[TASK] V_O near the Al2O3/Si(001) interface, interface 2 between the lower (001) face of Si and amorphous Al2O3, 3.8 Å into the Al2O3, 3 Al nearest neighbours (remark: one site in one model; includes a wider rearrangement of the stack; not converged with the cell's size; an unsure charge correction; a lower structure may be missing; the same calculation in HSE06 missed its lab check): effective correlation energy U (negative for negative-U behavior), charge state +1 = -0.98 eV
[r2SCAN] InGaZnO4 in a low-density amorphous state at 4.75 g/cm³, In atom (with a share of the trapped electrons; neighbours O at 2.13, 2.20, 2.25 and 2.26 Å; nearest metal Zn at 2.61 Å; 2.6 Å from the defect) at interstitial H (charge -1; as a hydroxyl; nearest metals Zn at 2.3 Å, Ga at 2.3 Å, In at 2.6 Å, In at 2.8 Å and In at 2.8 Å) (remark: a learned potential made the glass; it may ionize in a larger cell; metals trap two of the electrons, and in HSE06 such forms are almost never as stable as charge +1; includes a lasting rearrangement of the glass): sphere-projected s population difference for the same atom (defective minus defect-free) = 0.09